DFT results

Task: estimate the r²SCAN on HSE06 geometries result for a nearest-neighbor Si(Hf)–F(O) pair in m-hafnium(IV) oxide (charge 0, spin 1/2, on the O site with 3 Hf at a mean 2.08 Å, about C1 symmetry, nucleus: O with 1 Si at 1.72 Å and 3 Hf at 2.19 to 2.37 Å, 1.72 Å from the atom with the most spin).
Answer: eQV_zz/h at the ¹⁷O nucleus -2.95 MHz and Voronoi spin population of the atom 0.039 electrons